Compound & Case & Method & Remark & Bulk-to-segregation-site energy difference for the solute, substitutional in bulk RuAl as reference (negative = exothermic segregation) [eV] \\
\hline
Ti_Al at the Σ5 (210)[001] STGB of CsCl-type RuAl & substituting for Al 3.6 Å from the boundary plane, one solute atom per 1.19 nm² & DFT-r2SCAN & not checked against measurements & 0.15 \\